First-principles data

r2SCAN+rVV10 gives the (110) surface of MoF6 [Pnma] a surface energy of 0.14 J/m².